{"formula": "isolated slab with 5 metal-atom layers built from bulk ferroelectric Pca21 ZrO2 in the (010) orientation", "case": "bare slab, polar direction along c", "xc": "PBEsol on r²SCAN+rVV10 geometries", "remark": "not checked against measurements", "relative energy of the parent bulk polymorph, referenced to bulk monoclinic P21/c [meV per cation]": 52.3}
{"formula": "a free-standing (001) film of 6 cation layers cut from tetragonal (P42/nmc) HfO2", "case": "indexed on a 3.6 × 3.6 × 5.2 Å cell, with 1 × (O replaced by 2 F) on each face per 25 Å² cell", "xc": "PBEsol on r²SCAN+rVV10 geometries", "remark": "not checked against measurements", "relative energy of the parent bulk polymorph, referenced to bulk monoclinic P21/c [meV per cation]": 134.8}